Simulation summary

Crystal & Space group & observed & Functional & Formation energy [eV per atom] \\
\hline
C15 lanthanum dialuminide & - & formation enthalpy = -36 kcal/mol, or -0.52 eV/atom (298 K) & DFT (PBEsol) & -0.49 \\
As3KZn4 & P4/mmm & - & DFT (PBEsol) & -0.25 \\